DFT results

ωB97M-V/SMD//B3LYP-D4 with no outer waters run on aqueous [Ga(CH3N5)(OH)(H2O)4]²⁺, octahedral, singlet, ligand bound by 1 ring N, protonated at ring N; ligand, in any protonation state: 5-aminotetrazolate finished: E(HOMO) = -9.851 eV, LUMO level (possibly a diffuse orbital) = 0.285 eV, implicit solvation energy = -895.6 kJ mol⁻¹, dipole moment about the center of mass = 10.34 D